Calculations on the wet-etch reaction in which aqueous F⁻ breaks the Si-Si bond of silicon modeled as a Si(SiH3)(OH)2-SiH3 cluster (no further explicit waters, etchant at 1 mol/L, associative path) with DLPNO-CCSD(T)/CBS//B3LYP-D4 plus ωB97M-V/SMD solvation (remark: this method missed its lab check; with so few waters the separated reactants lie too high, so the etchant seems too reactive) yield a Gibbs energy of the product complex relative to the separated reactants (25 °C) of -146.9 kJ/mol.
With PBE0-D3(BJ)/SMD//B3LYP-D4, we obtain for Ge–Ge bond scission by HF2⁻ in water for the germanium model cluster Ge(OH)2F–GeH3 (explicit solvation by 3 further H2O, 1 mol dm⁻³ etchant, by an associative mechanism) (remark: this method missed its lab check) a Gibbs energy of the product complex relative to the separated reactants (25 °C) of 11.2 kJ/mol.